DFT results

According to r2SCAN+SOC, Zr3HfTi2Pd6 (Cmmm) has a mean atomic volume of 18 Å^3/atom.
At the r²SCAN level, the Na$_2$AgCl$_3$ (100) surface (I4/mmm) (t$_{film}$ = 7.8 Å) shows an ionisation energy of 5.4 eV.
According to GGA-PBEsol, AgCu$_2$Cl$_4$ (P$\bar{4}$2m) has a N(E) within ~0.4 eV of E$_F$ of 0.923 states/eV per atom, a spin polarisation near the Fermi level of -15.27 % and a largest atomic spin magnetic moment of 0.161 μB.
At the r2SCAN+D3(BJ) level, Ag$_2$Cu$_3$Al$_2$ (R3m) shows a N(E) within ~0.4 eV of E$_F$ of 0.290 states/eV per atom.
According to PET-OMat-S (machine-learned potential), Sc4P3Te (P63/mmc) has a ΔH$_f$ of -1.5 eV per atom.
At the DFT-LDA level, the D022 TaNi$_3$ (100) surface (I4/mmm) (t$_{film}$ = 3.6 Å) shows a WF of 4.9 eV.
At the DFT-LDA level, the (110) surface of Ti3V2N4 (C2/m) (11.1 Å film) shows a N(E) within ~0.2 eV of E$_F$ of 0.522 states/eV per atom.
According to r²SCAN, a Bi$_{\mathrm{Co}}$ center in B20 CoSi (1 in every 16 substituted) has a theoretical energy gap between occupied and unoccupied states of 0.000 eV.
At the HSE level, a neutral v$_{\mathrm{S}}$ center in CsAuSe$_2$S (C2/c) (calculated in a cell of 30 atoms) shows a theoretical widest DOS gap near the Fermi level E$_F$ of 2.091 eV and a theoretical energy gap between occupied and unoccupied states of 2.091 eV.
According to GGA-PBEsol, a (11$\bar{2}$0)-oriented film of NiCuAl$_3$ (about 8 Å thick, with cobalt in place of the outermost aluminum) has a WF of 4.7 eV.
At the HSE level, a Mn$_{\mathrm{Zn}}$ center in ordered Cd$_{0.5}$Hg$_{0.25}$Zn$_{0.25}$Te (P$\bar{4}$2m) (1 in every 4 substituted) (remark: doubtful: it includes the strain energy of another functional's geometry) shows a substitution energy E$_{sub}$ of -0.2 eV.
At the rMS-RPBEl level, a Na$_{\mathrm{Nb}}$ center (12-fold site) in Nb$_5$Te$_4$ (I4/m) (1 in every 15 substituted) shows a N(E) within ~0.4 eV of E$_F$ of 0.648 states/eV per atom.
According to r²SCAN, a Cd$_{\mathrm{Au}}$ center in Zr$_2$PdAu (P4/mmm) (1 in every 8 substituted) has a lattice parameter a of 4.344 Å, a length of lattice vector c of 4.016 Å, a mean distance between the dopant and its 12 nearest neighbours of 3.016 Å and a relative variation of the volume per atom of 0.465 %.
According to BEEF-vdW, φ-AgIn$_2$ (I4/mcm) has a N(E) within ~0.2 eV of E$_F$ of 0.408 states/eV per atom.
According to HSE, the ZrAgAl (11$\bar{2}$0) surface (P6$_3$/mmc) (t$_{film}$ = 4.5 Å) has a N(E) within ~0.2 eV of E$_F$ of 0.686 states/eV per atom.
At the GGA-PBEsol level, a neutral v$_{\mathrm{Ge}}$ center in NaAuGe (Imm2) (calculated in a cell of 24 atoms) shows a N(E) within ~0.4 eV of E$_F$ of 0.310 states/eV per atom.